Simulation summary

compound, symmetry, system, method, remark, result
Cr-substituted m-phase ZrO₂ (P21/c) with a Cr cation fraction of 6.25% and a compensating O-vacancy fraction of 1.56%, -, "no applied stress, one SQS realization with cell contents Zr₃₀Cr₂O₆₃", HSE, not checked against measurements, theoretical band gap (counting any defect levels) 4.06 eV
CH₃F over Ru(0001) partly covered by a (2×2) O adlayer of one-quarter monolayer in hcp threefold hollows, -, "molecular adsorption, coverage 0.99 nm⁻²", r²SCAN+rVV10, not checked against measurements, adsorption energy (negative if bound) -0.62 eV
niobium nitride, "P-6m2, no. 187", Co_Nb, RPBE on r²SCAN geometries, not checked against measurements, solution energy (against bulk Co and bulk Nb) 3.24 eV
HfB2, P6/mmm, Cu migration by the interstitial mechanism, r²SCAN, not checked against measurements; may not be converged with the cell's size, solution energy at the highest saddle (against bulk Cu) 9.98 eV
isolated neutral Cs–Re diatomic system, -, lowest electronic state identified, scalar-relativistic r²SCAN, -, energy of the next electron configuration found above the lowest (0.4 Å apart) 0.15 eV; energy of the next electron configuration found above the lowest (0.6 Å apart) 0.02 eV; energy of the next electron configuration found above the lowest (0.7 Å apart) 0.31 eV; energy of the next electron configuration found above the lowest (1.2 Å apart) 0.24 eV; energy of the next electron configuration found above the lowest (1.3 Å apart) 0.94 eV; energy of the next electron configuration found above the lowest (1.4 Å apart) 0.55 eV
8-formula-unit BaTiO₃ perovskite supercell with 3 Ca substituted for Ba, -, "one quasi-random cell, stress-free, space group Pmm2, pseudocubic axes a ≤ b ≤ c, single domain at 0 K and fixed strain", LDA, "the same calculation in r2SCAN+rVV10 missed its lab check; the perovskite cell's tilts and polarity may come from its cation order; the cell is polar, so this may be a frozen ferroelectric's response", permittivity between fields of ±1 MV/cm (along a) 135; polarization induced by 1 MV/cm (along a) 11.85 μC/cm²; energy density stored at 1 MV/cm (along a) 5.43 J/cm³
[TeF₆]²⁻ in aqueous solution, -, "octahedral structure, 2S + 1 = 1", B3LYP-D4/C-PCM with no outer waters, -, shortest bond length from Te to F 2.115 Å; longest bond length from Te to F 2.123 Å
the reaction CCHCHCHCO* → CCHCHCHC* + O* on Rh(111) precovered with 7.9 O per nm², -, 1.01 nm² cell, optB88-vdW//rev-vdW-DF2, "the same calculation in rev-vdW-DF2 missed its lab check on clean surfaces' barriers; the layer rearranges into a higher form than its reference, and a lower one may exist; the barrier may be too high, as the path starts above the reactants' lowest state; the search may have missed a lower arrangement of the layer", activation barrier from the adsorbed reactant 1.98 eV; reverse activation barrier from the separately adsorbed products 1.30 eV
polar orthorhombic (Pca21) ZrO2 with Al on 12.5% of the cation sites and F on 6.25% of the anion sites, -, "stress-free, one quasi-random Zr28Al4O60F4 cell", r²SCAN+rVV10, the polar phase is strongly distorted; a more distorted form of the stress-free polar phase is lower, mean Bader charge of Al 2.61 e; mean Bader charge of Zr 2.69 e; mean Bader charge of O -1.37 e; mean Bader charge of F -0.86 e
the gas-phase ion-pair formation e⁻ + GeMe(NH2) → Ge(NH2)⁺ + CH3⁻ + e⁻, -, -, r²SCAN-D4//ωB97X-D3(BJ), not checked against measurements, thermochemical threshold energy at 0 K 9.65 eV
the gas-phase reaction SiH3I → SiH2 + HI, -, -, ωB97M-V//PBE0-D3(BJ), not checked against measurements, reaction enthalpy at 298 K 296.2 kJ/mol
Si(100)-(2×1)-H with singly H-terminated dimer atoms, -, "reaction Si-H* + SiCl4 → Si-SiCl3* + HCl (ligand exchange on a hydrogen-ended surface), 1.18 nm² surface cell", HSE06-D3(BJ)//r²SCAN+rVV10, not checked against measurements, "adsorption energy before reaction (negative if bound) -0.45 eV; reaction energy (from the separated reactants to the separated products) 0.18 eV; reaction energy (from the separated reactants to the adsorbed products, before desorption) -0.04 eV; desorption energy of the gaseous product 0.21 eV"
monoclinic hafnium oxide, -, "Cᵢ, total magnetic moment 0 μB for q = +4 and 1 μB for q = +3, metastable configuration at q = +3", DD-r²SCAN, one charge is never the lowest (negative U); the host also self-traps holes; such values missed their lab check, emission width at 0 K (hole capture at charge +3) 0.55 eV
gaseous AlH2Cl, -, at 10 Pa with 100 Pa N₂ as the bath gas, unimolecular rate theory on ωB97M-V//PBE0-D3(BJ), this method missed its lab check on main-group rates, log10 of the total one-step unimolecular decomposition rate in s⁻¹ (100 °C) -30.2; log10 of the total one-step unimolecular decomposition rate in s⁻¹ (200 °C) -21.4; log10 of the total one-step unimolecular decomposition rate in s⁻¹ (300 °C) -15.7; log10 of the total one-step unimolecular decomposition rate in s⁻¹ (400 °C) -11.8
"bare α-quartz SiO2(0001), closed by siloxane bridges", -, "reaction Hf(NEtMe)4 → Hf(NEtMe)3* + NEtMe* (dissociative adsorption), 1.44 nm² surface cell", RPBE//r²SCAN+rVV10, not checked against measurements; may be largely strain, reaction energy (from the separated reactants to the product) 4.54 eV
gaseous TaCl2(OH)3, -, -, PBE0-D3(BJ), -, dipole moment 2.41 D; HOMO energy -8.65 eV; theoretical HOMO-LUMO gap 6.45 eV; zero-point energy 111.2 kJ/mol; standard entropy at 298 K 418 J/(mol K); harmonic wavenumber of the strongest infrared band 3976 cm-1
H-terminated Ge(111), -, "reaction SiCl4(g) + H* → SiCl3* + HCl(g) (exchange with a surface group; the two bonds swap partners) at a surface Ge atom, 1.25 nm² surface cell", HSE06-D3(BJ)//r²SCAN+rVV10, not checked against measurements, "adsorption energy before reaction (negative if bound) -0.39 eV; reaction energy (from the separated reactants to the separated products) 0.07 eV; reaction energy (from the separated reactants to the adsorbed products, before desorption) -0.17 eV; desorption energy of the gaseous product 0.24 eV"
amorphous In-Ga-Zn oxide (In:Ga:Zn = 4:2:3), -, "O atom (bonded to 1 In and 2 Ga; 2.03 Å from the defect) at interstitial H (charge -1; as a hydroxyl; nearest metals Zn at 2.6 Å, In at 2.6 Å, In at 2.7 Å, Ga at 2.8 Å and Ga at 3.1 Å)", r²SCAN, "such values missed their lab check; a learned potential made the glass; it may ionize in a larger cell; metals trap two of the electrons, and in HSE06 such forms are almost never as stable as charge +1", quadrupole coupling C_Q of ¹⁷O -4.41 MHz; field-gradient asymmetry η 0.75
In-Zn-O in the amorphous phase (In:Zn at. ratio 1:2), -, "O atom (bonded to 1 In and 2 Zn at 1.90 to 2.03 Å), quenched, defect-free, sample ID 2", HSE06 on r²SCAN geometries, such values missed their lab check; a learned potential made the glass, quadrupole coupling C_Q of ¹⁷O 4.40 MHz
niobium, "Im-3m, no. 229", "free-standing [100] nanowire (d = 1.52 nm), 33 atoms per unit cell, T = 300 K, transport along the wire axis", RPBE on rescaled r²SCAN geometries, "not checked against measurements; functionals differ widely on its moments; its moments gain little, and may vanish with more k-points; the k-mesh may miscount a channel", ballistic conductance (Fermi level shifted by -0.2 eV) 28.1 G₀; ballistic conductance (Fermi level shifted by -0.1 eV) 25.5 G₀; ballistic conductance (Fermi level shifted by +0.1 eV) 23.9 G₀; ballistic conductance (Fermi level shifted by +0.2 eV) 23.7 G₀
reaction 4 CoAl(s) + Co(acac)3(g) → 2 Al2O3(s) + 5 Co(s) + 39/4 C(s) + 21/4 CH4(g), -, acac: acetylacetonate, rev-vdW-DF2, "this method missed its lab check, putting depositions too far uphill", electronic reaction energy -19.05 eV; reaction free energy with each gas at 1 bar (200 °C) -21.28 eV; reaction free energy with each gas at 1 bar (300 °C) -21.65 eV; reaction free energy with each gas at 1 bar (400 °C) -22.00 eV
an isolated pair of neutral Mo and Ta atoms, -, "lowest electronic state found, spin-unrestricted", scalar-relativistic r²SCAN, -, net number of unpaired spins (0.8 Å apart) 1; net number of unpaired spins (0.9 Å apart) 1; net number of unpaired spins (1 Å apart) 1; net number of unpaired spins (1.1 Å apart) 1; net number of unpaired spins (1.2 Å apart) 1; net number of unpaired spins (1.3 Å apart) 1
rhodium silicide Rh₂Si, "Pnma, no. 62", "(001)-oriented surface, outer planes as cut: Rh/Si/Rh/Rh at depths of 0.0/0.3/0.9/1.7 Å, axes: 5.5 × 3.9 × 7.4 Å", optB88-vdW//rev-vdW-DF2, not checked against measurements, work function 4.98 eV
the gas-phase reaction Ir(tfac)3 → Ir(tfac)2 + tfac, -, tfac: trifluoroacetylacetonato, PBE0-D3(BJ), not checked against measurements, bond dissociation enthalpy at 298 K 316.3 kJ/mol; reaction entropy at 298 K and 1 bar 228 J/(mol K)
"single Y atom on free-standing ML 1H-MoS₂ with an in-plane S divacancy, both vacancies in the top face at adjacent sites", -, -, r²SCAN+rVV10, this method missed its lab check; the top is a crossing of two electronic states, energy relative to the free atom (at the transition state for passing through) -1.11 eV; energy relative to bulk Y (at the transition state for passing through) 3.23 eV; energy relative to an adatom on the pristine sheet (at the transition state for passing through) 1.53 eV
Al substituting for Sc at the coincidence interface of Al3Sc(111) with Ti(0001), -, "one antisite atom per 0.87 nm², matched at 1:4 surface cells, rotated by 0°, Ti strained by -1.6% and -1.6%", RPBE, "the same calculation in r2SCAN missed its lab check; an idealized interface, with no sites tried inside the Ti; the conductor would break within itself first", Rice-Wang change in the work of separation per antisite atom (negative if embrittling) (antisite atom on the Ti fracture surface) 1.45 eV
SiO₂/Si(110) stack, -, Si atom (bonded to 4 O at 1.57 to 1.74 Å; 2.4 Å from the defect's centre; 2.1 Å into the amorphous SiO2 from the interface) at interstitial H (charge +1; 3.0 Å into the amorphous SiO2 from the interface) in a stack, r²SCAN ΔSCF on HSE06 geometries, atoms' shifts narrowly missed their lab check; one small model of the interface; the frozen core made Si's shifts 12% too large in test molecules; includes this model's interface dipole, core-level Si 2p binding-energy shift (relative to the mean line inside the Si without the defect) 4.91 eV
cristobalite-like germanium diselenide, "I-42d, no. 122", "Clᵢ, each chemical potential set to the energy per atom of the pure element", rev-vdW-DF2 with HSE06 band edges, a lower state may be missing; not checked against measurements, formation energy with Fermi level in mid gap 0.52 eV; most stable charge with Fermi level in mid gap 1 e
amorphous 4:1:1 indium-gallium-zinc oxide, -, "O atom (bonded to 2 In, 1 Ga and 1 Zn at 1.91 to 2.15 Å), quenched, defect-free, sample ID 2", LAK on r²SCAN geometries, such values missed their lab check; a learned potential made the glass, quadrupole coupling C_Q of ¹⁷O 2.91 MHz
phase change PbBr₂ (solid) → PbBr₂ (gas), -, "chain structure, space group Pnma, 4 formula units per primitive cell", r²SCAN+rVV10//rev-vdW-DF2, the same calculation in rev-vdW-DF2 missed its lab check on differences between like compounds, static sublimation energy (no vibrations) 189.1 kJ/mol; sublimation enthalpy at 298 K 184.3 kJ/mol
"F⁻ formation from gaseous CF₃CHF by electron-induced ion-pair dissociation, leaving C₂HF₃⁺", -, "parent molecule: 1,2,2,2-tetrafluoroethyl radical", CCSD(T)//ωB97X-D3(BJ), not checked against measurements, thermochemical threshold energy at 0 K 9.58 eV
amorphous 3:1:2 indium-gallium-zinc oxide, -, metal with a share of the trapped electrons at an O vacancy (charge 0), LAK ΔSCF on r²SCAN geometries, not checked against measurements; a learned potential made the glass; some sites may ionize in a larger cell; some sites include a lasting rearrangement of the glass, "core-level In 3d binding-energy shift (relative to its element's mean in the defect-free film, mean over 21 sites where that is In) -0.39 eV; core-level In 3d binding-energy shift (relative to its element's mean in the defect-free film, lowest of 21 sites where that is In) -0.81 eV; core-level In 3d binding-energy shift (relative to its element's mean in the defect-free film, highest of 21 sites where that is In) 0.05 eV; scatter (1σ) of the core-level In 3d binding-energy shift (over 21 sites where that is In) 0.23 eV; core-level In 3d binding-energy shift (relative to its element's mean in the defect-free film, mean over the 5 sites where it's bonded to 3 O) -0.42 eV; core-level In 3d binding-energy shift (relative to its element's mean in the defect-free film, mean over the 9 sites where it's bonded to 4 O) -0.38 eV"